DFT results

Compound & Space group & Case & Functional & Result \\
\hline
tetragonal Ag$_2$BaAs$_2$ & I4/mmm & element: Ag & PBEsol, harmonic & PBEsol frequency of the lowest zone-center optical mode (imaginary given as negative) -21 1/cm; ω$_{max}$(Γ) (PBEsol, no NAC) 174 1/cm; min ω$_{ph}$(q) over cell-doubling q (PBEsol, < 0 if imaginary) -26 1/cm; most negative phonon frequency (PBEsol, 0 if no imaginary modes) -26 1/cm; maximum lattice vibrational frequency at the PBEsol level 174 1/cm \\
hexagonal Al$_2$BaO$_4$ & P6$_3$22 & - & PBEsol, harmonic & PBEsol frequency of the lowest zone-center optical mode (imaginary given as negative) 41 1/cm; ω$_{max}$(Γ) (PBEsol, no NAC) 956 1/cm; min ω$_{ph}$(q) over cell-doubling q (PBEsol, < 0 if imaginary) -76 1/cm; most negative phonon frequency (PBEsol, 0 if no imaginary modes) -76 1/cm; maximum lattice vibrational frequency at the PBEsol level 965 1/cm \\
CsCl-type CaPd & Pm-3m & - & PBEsol, harmonic & PBEsol frequency of the lowest zone-center optical mode (imaginary given as negative) 161 1/cm; ω$_{max}$(Γ) (PBEsol, no NAC) 161 1/cm; min ω$_{ph}$(q) over cell-doubling q (PBEsol, < 0 if imaginary) 40 1/cm; most negative phonon frequency (PBEsol, 0 if no imaginary modes) 0 1/cm; maximum lattice vibrational frequency at the PBEsol level 239 1/cm; ⟨ω$_{ph}$⟩ from PBEsol 123 1/cm \\
tetragonal IrLiSb & P4/nmm & element: Sb & PBEsol, harmonic & PBEsol frequency of the lowest zone-center optical mode (imaginary given as negative) 87 1/cm; ω$_{max}$(Γ) (PBEsol, no NAC) 348 1/cm; min ω$_{ph}$(q) over cell-doubling q (PBEsol, < 0 if imaginary) 13 1/cm; most negative phonon frequency (PBEsol, 0 if no imaginary modes) 0 1/cm; maximum lattice vibrational frequency at the PBEsol level 348 1/cm; ⟨ω$_{ph}$⟩ from PBEsol 197 1/cm \\
trigonal Ag$_2$BaS$_2$ & P-3m1 & element: Ag & PBEsol, harmonic & PBEsol frequency of the lowest zone-center optical mode (imaginary given as negative) 54 1/cm; ω$_{max}$(Γ) (PBEsol, no NAC) 258 1/cm; min ω$_{ph}$(q) over cell-doubling q (PBEsol, < 0 if imaginary) 20 1/cm; most negative phonon frequency (PBEsol, 0 if no imaginary modes) 0 1/cm; maximum lattice vibrational frequency at the PBEsol level 267 1/cm; ⟨ω$_{ph}$⟩ from PBEsol 130 1/cm \\
hexagonal ZnNaP & P-6m2 & element: Na & PBEsol, harmonic & PBEsol frequency of the lowest zone-center optical mode (imaginary given as negative) 114 1/cm; ω$_{max}$(Γ) (PBEsol, no NAC) 350 1/cm; min ω$_{ph}$(q) over cell-doubling q (PBEsol, < 0 if imaginary) 31 1/cm; most negative phonon frequency (PBEsol, 0 if no imaginary modes) -16 1/cm; maximum lattice vibrational frequency at the PBEsol level 387 1/cm \\
cubic CuLa$_3$Cl$_3$ & Pm-3m & - & PBEsol, harmonic & PBEsol frequency of the lowest zone-center optical mode (imaginary given as negative) 55 1/cm; ω$_{max}$(Γ) (PBEsol, no NAC) 209 1/cm; min ω$_{ph}$(q) over cell-doubling q (PBEsol, < 0 if imaginary) 38 1/cm; most negative phonon frequency (PBEsol, 0 if no imaginary modes) 0 1/cm; maximum lattice vibrational frequency at the PBEsol level 218 1/cm; ⟨ω$_{ph}$⟩ from PBEsol 121 1/cm \\
hexagonal SnOsPa & P-62m & element: Sn & PBEsol, harmonic & PBEsol frequency of the lowest zone-center optical mode (imaginary given as negative) 75 1/cm; ω$_{max}$(Γ) (PBEsol, no NAC) 207 1/cm; min ω$_{ph}$(q) over cell-doubling q (PBEsol, < 0 if imaginary) 42 1/cm; most negative phonon frequency (PBEsol, 0 if no imaginary modes) 0 1/cm; maximum lattice vibrational frequency at the PBEsol level 224 1/cm; ⟨ω$_{ph}$⟩ from PBEsol 120 1/cm \\
Ra3BaI8 & Pm-3m & - & PBEsol, harmonic & PBEsol frequency of the lowest zone-center optical mode (imaginary given as negative) 36 1/cm; ω$_{max}$(Γ) (PBEsol, no NAC) 86 1/cm; min ω$_{ph}$(q) over cell-doubling q (PBEsol, < 0 if imaginary) 20 1/cm; most negative phonon frequency (PBEsol, 0 if no imaginary modes) 0 1/cm; maximum lattice vibrational frequency at the PBEsol level 107 1/cm; ⟨ω$_{ph}$⟩ from PBEsol 62 1/cm \\
D022-Ga$_3$Ti & I4/mmm & element: Ga & PBEsol, harmonic & PBEsol frequency of the lowest zone-center optical mode (imaginary given as negative) 113 1/cm; ω$_{max}$(Γ) (PBEsol, no NAC) 276 1/cm; min ω$_{ph}$(q) over cell-doubling q (PBEsol, < 0 if imaginary) 81 1/cm; most negative phonon frequency (PBEsol, 0 if no imaginary modes) 0 1/cm; maximum lattice vibrational frequency at the PBEsol level 289 1/cm; ⟨ω$_{ph}$⟩ from PBEsol 172 1/cm \\
tetragonal Zr$_3$Ge$_2$ & P4/mbm & element: Ge & PBEsol, harmonic & PBEsol frequency of the lowest zone-center optical mode (imaginary given as negative) 125 1/cm; ω$_{max}$(Γ) (PBEsol, no NAC) 261 1/cm; min ω$_{ph}$(q) over cell-doubling q (PBEsol, < 0 if imaginary) 74 1/cm; most negative phonon frequency (PBEsol, 0 if no imaginary modes) 0 1/cm; maximum lattice vibrational frequency at the PBEsol level 261 1/cm; ⟨ω$_{ph}$⟩ from PBEsol 176 1/cm \\
Li3Be4Si4 & I4/mmm & element: Li & PBEsol, harmonic & PBEsol frequency of the lowest zone-center optical mode (imaginary given as negative) 117 1/cm; ω$_{max}$(Γ) (PBEsol, no NAC) 532 1/cm; min ω$_{ph}$(q) over cell-doubling q (PBEsol, < 0 if imaginary) 61 1/cm; most negative phonon frequency (PBEsol, 0 if no imaginary modes) 0 1/cm; maximum lattice vibrational frequency at the PBEsol level 561 1/cm; ⟨ω$_{ph}$⟩ from PBEsol 321 1/cm \\
hexagonal MoTiB$_4$ & P6/mmm & - & PBEsol, harmonic & PBEsol frequency of the lowest zone-center optical mode (imaginary given as negative) 190 1/cm; ω$_{max}$(Γ) (PBEsol, no NAC) 857 1/cm; min ω$_{ph}$(q) over cell-doubling q (PBEsol, < 0 if imaginary) 100 1/cm; most negative phonon frequency (PBEsol, 0 if no imaginary modes) 0 1/cm; maximum lattice vibrational frequency at the PBEsol level 902 1/cm; ⟨ω$_{ph}$⟩ from PBEsol 505 1/cm \\
hexagonal Nb$_2$Zr$_3$Ge$_3$B & P6$_3$/mcm & - & PBEsol, harmonic & PBEsol frequency of the lowest zone-center optical mode (imaginary given as negative) 119 1/cm; ω$_{max}$(Γ) (PBEsol, no NAC) 560 1/cm; min ω$_{ph}$(q) over cell-doubling q (PBEsol, < 0 if imaginary) 84 1/cm; most negative phonon frequency (PBEsol, 0 if no imaginary modes) 0 1/cm; maximum lattice vibrational frequency at the PBEsol level 565 1/cm; ⟨ω$_{ph}$⟩ from PBEsol 227 1/cm \\
rhombohedral ScTlSe$_2$ & R-3m & - & PBEsol, harmonic & PBEsol frequency of the lowest zone-center optical mode (imaginary given as negative) 49 1/cm; ω$_{max}$(Γ) (PBEsol, no NAC) 264 1/cm; min ω$_{ph}$(q) over cell-doubling q (PBEsol, < 0 if imaginary) 33 1/cm; most negative phonon frequency (PBEsol, 0 if no imaginary modes) 0 1/cm; maximum lattice vibrational frequency at the PBEsol level 285 1/cm; ⟨ω$_{ph}$⟩ from PBEsol 121 1/cm \\
rhombohedral TlKRb$_2$Cl$_4$ & R3m & - & PBEsol, harmonic & PBEsol frequency of the lowest zone-center optical mode (imaginary given as negative) 40 1/cm; ω$_{max}$(Γ) (PBEsol, no NAC) 144 1/cm; min ω$_{ph}$(q) over cell-doubling q (PBEsol, < 0 if imaginary) 25 1/cm; most negative phonon frequency (PBEsol, 0 if no imaginary modes) 0 1/cm; maximum lattice vibrational frequency at the PBEsol level 180 1/cm; ⟨ω$_{ph}$⟩ from PBEsol 90 1/cm \\
Co2P & Fm-3m & - & PBEsol, harmonic & PBEsol frequency of the lowest zone-center optical mode (imaginary given as negative) 310 1/cm; ω$_{max}$(Γ) (PBEsol, no NAC) 418 1/cm; min ω$_{ph}$(q) over cell-doubling q (PBEsol, < 0 if imaginary) 177 1/cm; most negative phonon frequency (PBEsol, 0 if no imaginary modes) 0 1/cm; maximum lattice vibrational frequency at the PBEsol level 443 1/cm; ⟨ω$_{ph}$⟩ from PBEsol 290 1/cm \\
tetragonal Au$_2$SrSi$_2$ & I4/mmm & element: Au & PBEsol, harmonic & PBEsol frequency of the lowest zone-center optical mode (imaginary given as negative) 51 1/cm; ω$_{max}$(Γ) (PBEsol, no NAC) 273 1/cm; min ω$_{ph}$(q) over cell-doubling q (PBEsol, < 0 if imaginary) 35 1/cm; most negative phonon frequency (PBEsol, 0 if no imaginary modes) 0 1/cm; maximum lattice vibrational frequency at the PBEsol level 290 1/cm; ⟨ω$_{ph}$⟩ from PBEsol 152 1/cm \\
cubic Laves phase Zn$_2$Mg & - & - & PBEsol, harmonic & PBEsol frequency of the lowest zone-center optical mode (imaginary given as negative) 81 1/cm; ω$_{max}$(Γ) (PBEsol, no NAC) 277 1/cm; min ω$_{ph}$(q) over cell-doubling q (PBEsol, < 0 if imaginary) 68 1/cm; most negative phonon frequency (PBEsol, 0 if no imaginary modes) 0 1/cm; maximum lattice vibrational frequency at the PBEsol level 277 1/cm; ⟨ω$_{ph}$⟩ from PBEsol 152 1/cm \\
TiTcRuSb & P4/nmm & element: Sb & PBEsol, harmonic & PBEsol frequency of the lowest zone-center optical mode (imaginary given as negative) 123 1/cm; ω$_{max}$(Γ) (PBEsol, no NAC) 300 1/cm; min ω$_{ph}$(q) over cell-doubling q (PBEsol, < 0 if imaginary) 84 1/cm; most negative phonon frequency (PBEsol, 0 if no imaginary modes) 0 1/cm; maximum lattice vibrational frequency at the PBEsol level 327 1/cm; ⟨ω$_{ph}$⟩ from PBEsol 192 1/cm \\
hexagonal RhThSb & P6$_3$mc & element: Sb & PBEsol, harmonic & PBEsol frequency of the lowest zone-center optical mode (imaginary given as negative) 74 1/cm; ω$_{max}$(Γ) (PBEsol, no NAC) 192 1/cm; min ω$_{ph}$(q) over cell-doubling q (PBEsol, < 0 if imaginary) 18 1/cm; maximum lattice vibrational frequency at the PBEsol level 203 1/cm \\
rhombohedral WVLiO$_6$ & R3 & - & PBEsol, harmonic & PBEsol frequency of the lowest zone-center optical mode (imaginary given as negative) 122 1/cm; ω$_{max}$(Γ) (PBEsol, no NAC) 961 1/cm; min ω$_{ph}$(q) over cell-doubling q (PBEsol, < 0 if imaginary) 84 1/cm; most negative phonon frequency (PBEsol, 0 if no imaginary modes) 0 1/cm; maximum lattice vibrational frequency at the PBEsol level 963 1/cm; ⟨ω$_{ph}$⟩ from PBEsol 397 1/cm \\
cubic CeCs$_2$F$_6$ & Fm-3m & element: Cs & PBEsol, harmonic & PBEsol frequency of the lowest zone-center optical mode (imaginary given as negative) -57 1/cm; ω$_{max}$(Γ) (PBEsol, no NAC) 512 1/cm; min ω$_{ph}$(q) over cell-doubling q (PBEsol, < 0 if imaginary) -53 1/cm; most negative phonon frequency (PBEsol, 0 if no imaginary modes) -57 1/cm; maximum lattice vibrational frequency at the PBEsol level 512 1/cm \\
orthorhombic CuAc$_2$RbSeS$_3$ & Cmcm & element: Cu & PBEsol, harmonic & PBEsol frequency of the lowest zone-center optical mode (imaginary given as negative) 29 1/cm; ω$_{max}$(Γ) (PBEsol, no NAC) 324 1/cm; min ω$_{ph}$(q) over cell-doubling q (PBEsol, < 0 if imaginary) 19 1/cm; most negative phonon frequency (PBEsol, 0 if no imaginary modes) 0 1/cm; maximum lattice vibrational frequency at the PBEsol level 330 1/cm; ⟨ω$_{ph}$⟩ from PBEsol 135 1/cm \\
PdH & Fm-3m & - & PBEsol, harmonic & PBEsol frequency of the lowest zone-center optical mode (imaginary given as negative) 162 1/cm; ω$_{max}$(Γ) (PBEsol, no NAC) 162 1/cm; min ω$_{ph}$(q) over cell-doubling q (PBEsol, < 0 if imaginary) 83 1/cm; most negative phonon frequency (PBEsol, 0 if no imaginary modes) 0 1/cm; maximum lattice vibrational frequency at the PBEsol level 716 1/cm; ⟨ω$_{ph}$⟩ from PBEsol 239 1/cm \\
tetragonal V$_2$H & P4$_2$/nnm & element: H & PBEsol, harmonic & PBEsol frequency of the lowest zone-center optical mode (imaginary given as negative) 170 1/cm; ω$_{max}$(Γ) (PBEsol, no NAC) 1733 1/cm; min ω$_{ph}$(q) over cell-doubling q (PBEsol, < 0 if imaginary) 116 1/cm; most negative phonon frequency (PBEsol, 0 if no imaginary modes) 0 1/cm; maximum lattice vibrational frequency at the PBEsol level 1736 1/cm; ⟨ω$_{ph}$⟩ from PBEsol 652 1/cm \\
orthorhombic NiW$_2$TiB$_3$ & Cmcm & - & PBEsol, harmonic & PBEsol frequency of the lowest zone-center optical mode (imaginary given as negative) 111 1/cm; ω$_{max}$(Γ) (PBEsol, no NAC) 706 1/cm; min ω$_{ph}$(q) over cell-doubling q (PBEsol, < 0 if imaginary) 64 1/cm; most negative phonon frequency (PBEsol, 0 if no imaginary modes) 0 1/cm; maximum lattice vibrational frequency at the PBEsol level 707 1/cm; ⟨ω$_{ph}$⟩ from PBEsol 374 1/cm \\
tetragonal Ni$_2$FeP$_2$ & P-4m2 & - & PBEsol, harmonic & PBEsol frequency of the lowest zone-center optical mode (imaginary given as negative) 161 1/cm; ω$_{max}$(Γ) (PBEsol, no NAC) 449 1/cm; min ω$_{ph}$(q) over cell-doubling q (PBEsol, < 0 if imaginary) 95 1/cm; most negative phonon frequency (PBEsol, 0 if no imaginary modes) 0 1/cm; maximum lattice vibrational frequency at the PBEsol level 483 1/cm; ⟨ω$_{ph}$⟩ from PBEsol 262 1/cm \\
tetragonal Ti$_2$Sr$_2$O$_5$ & P4/mmm & - & PBEsol, harmonic & PBEsol frequency of the lowest zone-center optical mode (imaginary given as negative) 96 1/cm; ω$_{max}$(Γ) (PBEsol, no NAC) 714 1/cm; min ω$_{ph}$(q) over cell-doubling q (PBEsol, < 0 if imaginary) 77 1/cm; most negative phonon frequency (PBEsol, 0 if no imaginary modes) 0 1/cm; maximum lattice vibrational frequency at the PBEsol level 777 1/cm; ⟨ω$_{ph}$⟩ from PBEsol 300 1/cm \\
tetragonal NaCsS & P4/nmm & element: Na & PBEsol, harmonic & PBEsol frequency of the lowest zone-center optical mode (imaginary given as negative) 53 1/cm; ω$_{max}$(Γ) (PBEsol, no NAC) 215 1/cm; min ω$_{ph}$(q) over cell-doubling q (PBEsol, < 0 if imaginary) 31 1/cm; most negative phonon frequency (PBEsol, 0 if no imaginary modes) 0 1/cm; maximum lattice vibrational frequency at the PBEsol level 258 1/cm; ⟨ω$_{ph}$⟩ from PBEsol 126 1/cm \\
hexagonal NbSb & P6$_3$/mmc & element: Sb & PBEsol, harmonic & PBEsol frequency of the lowest zone-center optical mode (imaginary given as negative) 138 1/cm; ω$_{max}$(Γ) (PBEsol, no NAC) 242 1/cm; min ω$_{ph}$(q) over cell-doubling q (PBEsol, < 0 if imaginary) 79 1/cm; most negative phonon frequency (PBEsol, 0 if no imaginary modes) 0 1/cm; maximum lattice vibrational frequency at the PBEsol level 249 1/cm; ⟨ω$_{ph}$⟩ from PBEsol 164 1/cm \\
rhombohedral SnLiP & R3m & element: Li & PBEsol, harmonic & PBEsol frequency of the lowest zone-center optical mode (imaginary given as negative) 26 1/cm; ω$_{max}$(Γ) (PBEsol, no NAC) 345 1/cm; min ω$_{ph}$(q) over cell-doubling q (PBEsol, < 0 if imaginary) 11 1/cm; most negative phonon frequency (PBEsol, 0 if no imaginary modes) 0 1/cm; maximum lattice vibrational frequency at the PBEsol level 361 1/cm; ⟨ω$_{ph}$⟩ from PBEsol 188 1/cm \\